Sc3Ru2Sn (P4/mmm)
functional: r2SCAN
CIE L*: 76
colour parameter a*: 3
b*: 3
CIELAB chroma C*: 4

RhGa3 (Cmcm)
functional: r2SCAN
CIE L*: 76
colour parameter a*: 1
b*: -1
CIELAB chroma C*: 1

CaAgSb₂ (P4/nmm, No. 129)
functional: r2SCAN+rVV10
CIE L*: 76
colour parameter a*: 13
b*: 32
CIELAB chroma C*: 35

Tm₅Mg₂₄ (I4̄3m, No. 217)
functional: r2SCAN
CIE L*: 88
colour parameter a*: 4
b*: 1
CIELAB chroma C*: 4

CaMnCuAs₂ (I4̄m2, No. 119)
functional: r2SCAN
CIE L*: 65
colour parameter a*: -1
b*: -4
CIELAB chroma C*: 4

Cm₂Sb (I4/mmm, No. 139)
functional: r2SCAN+rVV10
CIE L*: 70
colour parameter a*: 2
b*: -2
CIELAB chroma C*: 3

La₂NiPt (Amm2, No. 38)
functional: r2SCAN
CIE L*: 78
colour parameter a*: -1
b*: 5
CIELAB chroma C*: 5

Pd5Pt6Al (Immm)
functional: r2SCAN
CIE L*: 88
colour parameter a*: 0.00
b*: 4
CIELAB chroma C*: 4